Compound & Space group & Case & Theory & Remark & Result \\
\hline
a-Al2O3 slab with 7.2 surface OH per nm² & - & reaction WOCl4 → WOCl3* + Cl* (with one of the surface's O pulled off it and onto the W in the product's settled form), in-plane cell area 1.11 nm² & rev-vdW-DF2//r2SCAN+rVV10 & not checked against measurements; one patch of a glass that a learned potential made; other bonds change too; the slab has a lower form & energy change from isolated reactants to adsorbed products, surface annealed -1.89 eV \\
gaseous TaCl5(SMe2) & - & name: pentachloro(dimethyl sulfide)tantalum & ωB97M-V//ωB97X-D3(BJ) & - & Ta 5d contribution to the orbital occupied by the extra electron at the optimized anion geometry 69 %; Cl 3p contribution to the orbital occupied by the extra electron at the optimized anion geometry 24 %; fraction of the relaxed anion's excess-electron orbital outside the occupied free-atom shells 7 %; r_rms (added-electron orbital, anion at its optimized geometry) 1.8 Å \\
short-circuited thin-film capacitor of (001)-oriented P4mm PbTiO3 contacted by the SrO planes of two SrRuO3(001) electrodes & - & 17 cation planes with TiO2 outermost, ε_biaxial = -3%, SrRuO3 (Pm-3m perovskite) strained to the film's in-plane cell, sharp-interface monodomain model, planes indexed across the film from the tail to the head of P & r2SCAN+rVV10 & not checked against measurements & mean net Bader charge on the cations of cation layer 13 2.28 e; mean net Bader charge on the cations of cation layer 14 1.43 e; mean net Bader charge on the cations of cation layer 15 2.27 e; mean net Bader charge on the cations of cation layer 16 1.42 e; mean net Bader charge on the cations of cation layer 17 2.23 e \\
diamond cubic Si & Fd-3m & substitutional boron complexed with substitutional indium, spin state with total moment 1 μB for defect charge -1 and 0 μB for defect charge -2 & HISS & the pair isn't bound at some charges; this method missed its lab check & charge-state transition level (2-/-) referenced to the VBM 0.82 eV; charge-state transition level (2-/-) under the CBM 0.60 eV \\
β-Si3N4(0001) with 6.0 NH2 and 6.0 NH per nm² & - & reaction N-MoF5* + NH3 → N-MoF4(NH2)* + HF (co-reactant's ligand exchange; following N-H* + MoF6 → N-MoF5* + HF; the grafted Mo is bonded to one N of the surface; one surface proton has also moved), 1.50 nm² cell & r2SCAN+rVV10 & the saddle may be that of another motion & zero-point energy correction to the activation energy from the adsorbed state 0.03 eV; zero-point correction to E_TS, with the separated reactants as the zero of energy 0.11 eV \\
am-InGaZnO4 & - & O atom (bonded to 2 Ga and 2 Zn; to 2 Ga and 1 Zn without the defect; 3.80 Å from the defect) at interstitial H (charge +1; as a hydroxyl; nearest metals Zn at 2.3 Å, Zn at 2.6 Å, Zn at 2.6 Å, Zn at 2.7 Å and Ga at 2.8 Å) & r²SCAN & such values missed their lab check; a learned potential made the glass & C_Q (e²qQ/h) of ¹⁷O 1.59 MHz; EFG tensor asymmetry 0.49 \\
gaseous Mg(thd)2⁻ & - & doublet, anion of: bis(2,2,6,6-tetramethyl-3,5-heptanedionato)magnesium & ωB97X-D3(BJ) & - & E_ZPE 15.362 eV \\
BI3 on the (111) surface of copper & - & - & r2SCAN+rVV10//rev-vdW-DF2 & the same calculation in rev-vdW-DF2 missed its lab check; some starts fell apart, so it may be short-lived & ΔE_ads (negative for stable adsorption) -2.50 eV; ΔE_f (vs. HI(g), BH3(g), H2(g)) -4.18 eV \\
Ru (0001), bare & - & full inhibitor layer of butylphosphonic acid (bound by BuPO3H2 → PC4H10O3* + ½ H2), surface cell area 1.57 nm², 5.7 molecules nm⁻² & optB88-vdW//r2SCAN+rVV10 & r2SCAN+rVV10 missed its lab check on layers' densities and losses & mean reaction energy per molecule -2.17 eV; ΔE_rxn for re-adsorbing the most weakly bound molecule -2.76 eV \\
O-precovered Ir(111) (5.8 O per nm²) with adsorbed CCH2CH2CCCHCHC & - & slab cell with a surface area of 1.03 nm² & rev-vdW-DF2 & the layer rearranges into a higher form than its reference, and a lower one may exist & d(C_ads–Ir_surf), shortest 1.98 Å; longest C–C bond in the adsorbed species 1.54 Å \\
single gas-phase pair of neutral Be and Mg atoms & - & lowest-energy state found, with respect to the isolated atoms & scalar-relativistic PBE0 & not checked against measurements & two-body interaction energy at 0.25 Å separation 782.9 eV; two-body interaction energy at 0.3 Å separation 559.3 eV; two-body interaction energy at 0.35 Å separation 414.2 eV; two-body interaction energy at 0.4 Å separation 308.0 eV; two-body interaction energy at 0.45 Å separation 230.3 eV; two-body interaction energy at 0.5 Å separation 173.5 eV \\
extra Mg atom in OSG (SiCOH) in which one quarter of the bridges are CH2 & - & net charge 0, mean of per-cell minimum-energy sites & PBEsol on r2SCAN geometries & not checked against measurements; the glass is a bond-switching model & solution energy with respect to elemental bulk Mg 0.85 eV; incorporation energy relative to an isolated Mg atom -0.87 eV \\
Bi3 Sr2 & Pnna & crystal structure from r²SCAN, lattice constants ordered c < b < a & r²SCAN & without dispersion, so weakly bound layers or chains may lie too far apart & average carrier speed at the Fermi level 6.94 ×10⁵ m/s \\
gaseous 1-ethylcyclopentadiene (EtCpH) & - & C atom (bonded to H and 2 C; C-C 1.35 to 1.50 Å), single molecule in vacuum & r2SCAN ΔSCF on r2SCAN+rVV10 geometries & - & C 1s binding energy (referenced to the vacuum level, calibrated to one measured line) 289.66 eV; ΔE_B(C 1s) relative to C bound to 4 H in CH4(g) -1.18 eV; ΔBE_initial(C 1s) vs. C bonded to 4 H in CH4(g) 0.33 eV; C 1s final-state shift (screening part only) vs. C bonded to 4 H in CH4(g) -1.51 eV \\
ZnO with the flat-layer hexagonal structure, held unbuckled & - & on a wurtzite-phase (0001) template at -3% epitaxial strain & GGA-PBEsol & the same calculation in HSE06 missed its lab check & calculated bandgap energy 0.9 eV \\
amorphous In-Ga-Zn oxide (In:Ga:Zn = 2:1:1) & - & Zn atom (neighbours O at 1.94, 2.02 and 2.02 Å; nearest metal Zn at 2.88 Å; 1.87 Å from the defect) with the most spin in its sphere at an O vacancy (charge +1; the missing O was bonded to 2 In and 2 Zn; nearest metals Zn at 1.9 Å, Zn at 2.0 Å, In at 2.4 Å, In at 2.5 Å and Ga at 3.3 Å) & r²SCAN & a learned potential made the glass; it may ionize in a larger cell; this form is never the stable one in HSE06 & s-orbital spin population in the atom's PAW sphere 0.076 electrons; p component of the local spin magnetization in the PAW sphere 0.042 electrons; d-orbital spin population in the atom's PAW sphere -0.002 electrons \\
aniline adsorbed on AlN(0001), with NH2 on three in four of the top Al atoms and NH3 on the rest & - & molecular adsorption, coverage 1.00 nm⁻² & rev-vdW-DF2//r2SCAN+rVV10 & not checked against measurements; the slab has an unscreened polarization field & binding energy to the surface (negative if bound) -0.55 eV \\
bare TiN(100) & - & F atom (bonded to Mo; 2.7 Å above the adsorbate-free surface's top heavy atom) of intact adsorbed MoF6, coverage 0.86 per nm² & r2SCAN on r2SCAN+rVV10 geometries & - & net Bader charge of the fluorine atom in the ground state -0.62 e; Bader charge of F with the core hole (hole charge included) 0.01 e; change in adsorbate Bader electron population from the ground state to the core-hole state (overestimates electron transfer) 0.71 \\
silanol-terminated SiO2(101) in the α-cristobalite structure, α_OH = 4.9 OH/nm² (single silanols only) & - & reaction O-Mo(NtBu)2(NMe2)* + H2O → O-Mo(NtBu)(NHtBu)(NMe2)(OH)* (addition across a double bond; following O-H* + Mo(NtBu)2(NMe2)2 → O-Mo(NtBu)2(NMe2)* + HNMe2; the grafted Mo is bonded to one O of the surface), in-plane supercell area 1.63 nm² & transition-state theory on r2SCAN+rVV10 & not checked against measurements & log10 of the number of barrier crossings per second per free site from the gas at 1 Torr, 100 °C -6.4; log10 of the number of barrier crossings per second per free site from the gas at 1 Torr, 200 °C -4.6; log10 of the number of barrier crossings per second per free site from the gas at 1 Torr, 300 °C -3.4; log10 of the number of barrier crossings per second per free site from the gas at 1 Torr, 400 °C -2.6; log10 of the rate constant in s⁻¹ from the adsorbed state at 100 °C 0.2; log10 of the rate constant in s⁻¹ from the adsorbed state at 200 °C 2.5 \\
GaN(0001), with OH on three in four of the top Ga atoms and H2O on the rest & - & reaction O-H* + Hf(NMe2)4 → O-Hf(NMe2)3* + HNMe2 (first ligand exchange), 1.05 nm² cell & r2SCAN+rVV10 & not checked against measurements; other bonds change too; the polar slab has an unscreened field & energy of the separated products relative to the separated reactants -3.04 eV; E_rxn with the gaseous product still adsorbed, relative to the separated reactants -2.38 eV \\
gas-phase reaction SiH3Ph → SiH2 + C6H6 & - & - & transition-state theory on r2SCAN-D4//PBE0-D3(BJ) & not checked against measurements & common logarithm of the unimolecular rate coefficient in the high-pressure limit (s⁻¹), 200 °C -14.7; common logarithm of the unimolecular rate coefficient in the high-pressure limit (s⁻¹), 300 °C -9.7; common logarithm of the unimolecular rate coefficient in the high-pressure limit (s⁻¹), 400 °C -6.1 \\
dissociative electron attachment to gas-phase GeH3 yielding H⁻ and GeH2 & - & - & B2GP-PLYP-D3(BJ)//ωB97X-D3(BJ) & not checked against measurements & thermodynamic threshold energy at 0 K 1.90 eV \\
a-HfO2 slab with 6.7 surface OH per nm² & - & tetrakis(dimethylamido)hafnium adsorbed, in-plane cell area 1.19 nm² & r2SCAN+rVV10 & includes a rearrangement of the surface; one patch of a glass that a learned potential made & adsorption-induced dipole moment per cell, positive if its positive end points away from the surface 0.10 e Å; adsorption-energy ZPE correction 0.15 eV; entropy of adsorption in the harmonic approximation at 250 °C and 1 bar -301 J/(mol K) \\
polar orthorhombic Hf0.5Zr0.5O2 (space group 29) with a cation-site Sn fraction of 12.5% & - & 0 GPa, Hf14Zr14Sn4O64 quasirandom supercell, single configuration, single domain, 1-axis on the long axis, 3-axis on the polarization vector as defined from cubic fluorite & GGA-PBEsol & not checked against measurements & second-order elastic constant C11 301 GPa; second-order elastic constant C22 372 GPa; second-order elastic constant C33 357 GPa; second-order elastic constant C23 116 GPa; second-order elastic constant C13 76 GPa; second-order elastic constant C12 119 GPa \\
aqueous species Sc(NO3)(H2O)5²⁺ & - & pentagonal bipyramidal, singlet, ligand bound by 2 O; ligand, in any protonation state: nitrate & ωB97M-V/SMD//B3LYP-D4 with no outer waters & - & Wiberg index of the scandium–oxygen bond to the ligand 0.31; lowest Sc–OH2 Wiberg bond index 0.33; Sc–H₂O Wiberg bond order (highest value) 0.39 \\
the gas-phase dissociative ionization e⁻ + Rh(O)H → RhO + H⁺ + 2 e⁻ & - & - & B2GP-PLYP-D3(BJ)//ωB97X-D3(BJ) & not checked against measurements & thermodynamic threshold energy at 0 K 16.05 eV \\
gaseous ReCl2 & - & - & ωB97M-V//PBE0-D3(BJ) & - & multiplicity of the most stable spin state 6 \\
Mo (110), bare & - & reaction Mo(CO)6 → Mo(CO)5* + CO* at a full inhibitor layer of benzenethiol (bound by PhSH → C6H5* + S* + ½ H2; 2.0 per nm²), at a gas pressure of 10 Pa, in a 1.54 nm² simulation cell & transition-state theory on rev-vdW-DF2//r2SCAN+rVV10 & not checked against measurements; the product can fall back, so it assumes a further step that takes 1 s; with estimated vibrations & log10 of the site-normalised net rate (s⁻¹) at 150 °C, parallel reactions not considered -5.3; log10 of the site-normalised net rate (s⁻¹) at 250 °C, parallel reactions not considered -5.1; log10 of the site-normalised net rate (s⁻¹) at 350 °C, parallel reactions not considered -6.1 \\
amorphous InGaO_x (In/Ga = 1/5) & - & O atom (bonded to 2 In and 1 Ga; 3.56 Å from the defect) at an O vacancy (charge +2; the missing O was bonded to 2 In and 2 Ga; nearest metals Ga at 2.0 Å, In at 2.4 Å, In at 3.0 Å, Ga at 3.1 Å and In at 3.3 Å) & LAK on r2SCAN geometries & such values missed their lab check; a learned potential made the glass; includes a lasting rearrangement of the glass & C_Q (e²qQ/h) of ¹⁷O 5.57 MHz \\
gas-phase reaction CoCp2 + Si(OH)4 → Co(OSi(OH)3)Cp + CpH & - & second reactant: a molecular model of a silanol, in a model with no Si-H; surface modeled: silica & transition-state theory with Eckart tunneling on PW6B95-D3(BJ)//ωB97X-D3(BJ) & not checked against measurements; needs a change of spin, so may be far slower & log₁₀ of the high-pressure limiting rate coefficient in cm³ molecule⁻¹ s⁻¹ for the quartet channel at 100 °C -22.8; log₁₀ of the high-pressure limiting rate coefficient in cm³ molecule⁻¹ s⁻¹ for the quartet channel at 200 °C -21.0; log₁₀ of the high-pressure limiting rate coefficient in cm³ molecule⁻¹ s⁻¹ for the quartet channel at 300 °C -19.8; log₁₀ of the high-pressure limiting rate coefficient in cm³ molecule⁻¹ s⁻¹ for the quartet channel at 400 °C -18.9 \\
Al(CH2CHCH2)Cl* fragmentation step giving AlCl* + CH2CHCH2* on a CoAl(110) slab with an Al/Co mixed termination & - & - & harmonic transition-state theory on RPBE//rev-vdW-DF2 & - & lg(k_fwd/s⁻¹) at 200 °C 10.9; lg(k_fwd/s⁻¹) at 300 °C 11.2; lg(k_fwd/s⁻¹) at 400 °C 11.4; log10 k_b (s⁻¹ per site, unit coverages) at 300 °C 8.0 \\
amorphous HfO2 between TiN(001) electrodes with 5.2 more O per nm² & - & Ti atom (bonded to 5 N at 2.05 to 2.16 Å and 1 Cl at 2.43 Å; bonded to the added Cl; in the electrode's outer plane) at interstitial Cl (2.3 Å into the amorphous HfO2 from the electrode's outer plane) in a stack & r2SCAN ΔSCF & atoms' shifts narrowly missed their lab check; one small model of the interface; the stack has a lower, rebuilt form; includes a wider rearrangement of the stack & Ti 2p BE shift vs. the same atom without the defect -0.19 eV \\